Calculated properties

Calculations on Al solute in WN (Pm-3m) (chemical potentials bounded by the elemental phases or spontaneous vacancy formation, competing compounds not considered) with DFT-r2SCAN (remark: not checked against measurements; this route is in doubt) yield an equilibrium activation energy for diffusion by the interstitial mechanism, relative to its most stable site (W-rich limit) of 7.40 eV and an equilibrium activation energy for diffusion by the interstitial mechanism, relative to its most stable site (N-rich limit) of 7.40 eV.